{"compound": "hydrogen interstitial (H_i) in amorphous In-Nb oxide with In:Nb = 5:1", "method": "HSE06 (relaxed in HSE06)", "remark": "a learned potential made the glass; not checked against measurements; the RPA puts such levels lower in energy; single trapped electrons weren't searched, and may be lower in hybrids; some of its traps are shallow in r2SCAN, and may ionise in a larger cell", "standard deviation of the ε(+1/-1) transition level across defect sites [eV]": 0.25, "σ of ε(+1/-1) over sites, after any downhill hop at each charge [eV]": 0.23}